Calculated properties

rev-vdW-DF2 predicts that H2 on the Al/Ir-terminated (110) surface of IrAl at an initial Cl coverage of 7.8 atoms nm⁻² (in-plane cell area 1.02 nm²) has an adsorbate H–H bond length of 0.75 Å.